First-principles data

| crystal | space group | method | field gradient Vzz (S) [×10²¹ V/m²] | field gradient's asymmetry (S) | quadrupole coupling size (S) [MHz] | highest NQR line (S) [MHz] |
|---|---|---|---|---|---|---|
| C2H12N6O6S2Zn | Fdd2, No. 43 | r2SCAN+rVV10 | -20.4 | 0.13 | 34.3 | 17.2 |